Simulation summary

AlIn₃ScTe₆Y in #5; HSE06; electronic DOS in a window of about ±0.4 eV centered on the Fermi energy 0.155 states/eV per atom
CLa₆O₅ in #12; v2-sregTM; electronic DOS in a window of about ±0.4 eV centered on the Fermi energy 0.370 states/eV per atom
LaAl4 in I4/mmm, neutral Al vacancy (5-fold site), 25-atom cell; BEEF-vdW; electronic DOS in a window of about ±0.4 eV centered on the Fermi energy 0.485 states/eV per atom
Ir₃Ru₇ in #187, Cu dopant on a Ru site (site 1 of 4), 14.3% Cu; HSE06; electronic DOS in a window of about ±0.4 eV centered on the Fermi energy 0.702 states/eV per atom
Mg2VO4 in Fd-3m, Hf substituting for V, 1 in 4; PBEsol; electronic DOS in a window of about ±0.4 eV centered on the Fermi energy 0.284 states/eV per atom; spin polarization around the Fermi energy 99.34 %; M_tot per cell 3 μ_B; maximum local spin moment 0.890 μ_B
Pt3Bi2Se2 in I213, Br substituting for Se, 1 in 8; HSE06; electronic DOS in a window of about ±0.4 eV centered on the Fermi energy 0.193 states/eV per atom
CGeSi₂ in #8, neutral antisite Ge on the Si sublattice (site 8 of 8), 48-atom cell; PBEsol (remark: doubtful: the cell isn't fully relaxed); electronic DOS in a window of about ±0.4 eV centered on the Fermi energy 0.219 states/eV per atom
V6WMo in Amm2, Mn substituting for Mo, 1 in 4; HSE03; electronic DOS in a window of about ±0.4 eV centered on the Fermi energy 0.960 states/eV per atom
AuSn₃Sr₂Zn₄ in #21; vdW-DF3-opt2; electronic DOS in a window of about ±0.4 eV centered on the Fermi energy 0.335 states/eV per atom
Cu₂PtRh in #123, Ni dopant on a Pt site, 1 in 8; r2SCAN (remark: doubtful: the cells may be in different spin or electronic states, so their differences needn't come from the stated change); electronic DOS in a window of about ±0.4 eV centered on the Fermi energy 1.140 states/eV per atom; M_tot per cell 8.29 μ_B
La3Pd5Si in C2/m, Cu substituting for Pd (12-fold site), 1 in 20; HSE06; electronic DOS in a window of about ±0.4 eV centered on the Fermi energy 0.395 states/eV per atom
Si11C in P-4m2, neutral C interstitial, 48-atom cell; LDA; electronic DOS in a window of about ±0.4 eV centered on the Fermi energy 0.125 states/eV per atom
HfRh6Ge3P in P-6m2, neutral H interstitial, 33-atom cell; r2SCAN; electronic DOS in a window of about ±0.4 eV centered on the Fermi energy 0.430 states/eV per atom
Ti3Ta3GeSi2 in P-62m; vdW-DF2; electronic DOS in a window of about ±0.4 eV centered on the Fermi energy 0.826 states/eV per atom
W2CoPt in I4/mmm; r2SCAN+rVV10; electronic DOS in a window of about ±0.4 eV centered on the Fermi energy 0.652 states/eV per atom
BaLa₂Se₃ in #164; HSE06; electronic DOS in a window of about ±0.4 eV centered on the Fermi energy 0.336 states/eV per atom